Compound	System	Method	Remark	Segregation energy E_seg (zero: solute substituting in bulk RhAl, negative: bound) [eV]
Mg→Al substitution (Mg in place of Al) at the Σ3 (112)[1-10] symmetric tilt GB in CsCl-structure RhAl	substituted for Al where the boundary is most open, one solute atom per 0.87 nm² of grain boundary	DFT-r2SCAN	not checked against measurements	0.08